Computed values

We ran HSE06 on r2SCAN+rVV10 geometries on Pca2₁ Hf0.25Zr0.75O2 with 3.12% Sr on cation sites, compensated by vacancies on 1.56% of O sites (zero stress, one Zr24Hf7SrO63 special quasirandom structure (SQS)) (remark: not checked against measurements) and found that its calculated band-gap energy (counting any defect levels) is 5.09 eV. We ran HSE06 on r2SCAN+rVV10 geometries on ZrO2:Y,V (6.25 and 6.25 cat%, respectively) in the monoclinic P21/c phase (zero stress, one Zr28Y2V2O64 special quasirandom structure (SQS)) (remark: not checked against measurements) and found that its calculated band-gap energy (counting any defect levels) is 3.33 eV. We ran HSE06 on r2SCAN+rVV10 geometries on the antipolar Pbca phase of HfO2 with Gd substituted on 6.25% of the cation sites and 1.56% of the O sites vacant for charge compensation (ε_xx = ε_yy = +3% referred to the polar phase's (111) plane, this phase's own lowest-energy orientation, one SQS realization, Hf30Gd2O63) (remark: not checked against measurements; 4f levels left out) and found that its calculated band-gap energy (counting any defect levels) is 5.67 eV. We ran rev-vdW-DF2 with spin-orbit coupling on AbC AcB-stacked ZrSSe on SnSe2, with ZrSSe ordered Se-Zr-S from the bottom (site order bottom to top, uppercase = anion, coherently strained layers) (remark: not checked against measurements) and found that its calculated band-gap energy is 0.46 eV. When Y-doped layered hexagonal AlN (33.3% of cation sites, layers held flat) (+2% biaxial strain relative to the wurtzite phase's (0001) plane, one Al32Y16N48 SQS cell) is calculated with r2SCAN+rVV10 (remark: the same calculation in HSE06 missed its lab check), the calculated band-gap energy (counting any defect levels) is 1.85 eV. When monoclinic (P21/c) Hf0.5Zr0.5O2 with Ca on 3.12% of the cation sites, compensating vacancies on 1.56% of the O sites and uncompensated vacancies on 1.56% of the O sites (stress-free, one quasi-random Zr16Hf15CaO62 cell) is calculated with DFT-HSE06 (remark: not checked against measurements), the calculated band-gap energy (counting any defect levels) is 2.54 eV. When polar orthorhombic (Pca21) HfO2 with Sr on 6.25% of the cation sites and Ta on 12.5% of the cation sites (stress-free, one quasi-random Hf26Ta4Sr2O64 cell, uniform polarization reversal through the tetragonal structure) is calculated with HSE06 on r2SCAN+rVV10 geometries, the calculated band-gap energy (at the transition state) is 5.24 eV. We ran HSE06 on r2SCAN+rVV10 geometries on Si,Ce co-doped antipolar orthorhombic Pbca ZrO2 with 3.12% Si and 3.12% Ce on the cation sites (zero stress, one Zr30SiCeO64 special quasirandom structure (SQS)) (remark: not checked against measurements) and found that its calculated band-gap energy (counting any defect levels) is 3.98 eV. When ZrO2:V,N (P21/c monoclinic) with 6.25% cation-site V and 3.12% anion-site N (zero stress, one Zr30V2O62N2 special quasirandom structure (SQS)) is calculated with HSE06 on r2SCAN+rVV10 geometries (remark: not checked against measurements), the calculated band-gap energy (counting any defect levels) is 3.93 eV. We ran r2SCAN+rVV10 on ZrO2:Mg,Nb (6.25 and 12.5 cat%, respectively) in the monoclinic P21/c phase (zero stress, one Zr26Nb4Mg2O64 special quasirandom structure (SQS)) (remark: not checked against measurements) and found that its calculated band-gap energy (counting any defect levels) is 3.52 eV. When P21/c Hf0.75Zr0.25O2 with 6.25% of the cations replaced by Mg, charge-balanced by O vacancies at 3.12% site concentration (zero stress, one Hf23Zr7Mg2O62 special quasirandom structure (SQS)) is calculated with r2SCAN+rVV10 (remark: not checked against measurements), the calculated band-gap energy (counting any defect levels) is 4.11 eV. We ran DFT-r2SCAN on sphalerite-structure AlN:(Mg,Ge) with 4.17 at.% Mg and 4.17 at.% Ge relative to all cations (zero stress, one Al44Mg2Ge2N48 special quasirandom structure (SQS)) (remark: the same calculation in HSE06 missed its lab check) and found that its calculated band-gap energy (counting any defect levels) is 2.94 eV. When a parallel bilayer of GaSe-type InS in AbbA BccB stacking (stacking sequence read from the bottom up, capital letters denote anions) is calculated with HSE06 on r2SCAN+rVV10 geometries (remark: not checked against measurements), the calculated band-gap energy is 2.29 eV. We ran DFT (LDA) on zinc blende GaN with Li on 12.5% of the cation sites and Ti on 25% of the cation sites (stress-free, one quasi-random Ga30Ti12Li6N48 cell) (remark: the same calculation in HSE06 missed its lab check) and found that its calculated band-gap energy (counting any defect levels) is 0.59 eV. We ran DFT-HSE06 on monoclinic (P21/c) ZrO2 with Ga on 3.12% of the cation sites and V on 3.12% of the cation sites (stress-free, one quasi-random Zr30GaVO64 cell) (remark: not checked against measurements) and found that its calculated band-gap energy (counting any defect levels) is 3.52 eV. We ran DFT (LDA) on rock-salt Al0.67Sc0.33N co-doped with 2.08 at.% Mg and 2.08 at.% Si (cation basis) (zero stress, one Al30Sc16SiMgN48 special quasirandom structure (SQS)) (remark: the same calculation in HSE06 missed its lab check) and found that its calculated band-gap energy (counting any defect levels) is 1.20 eV.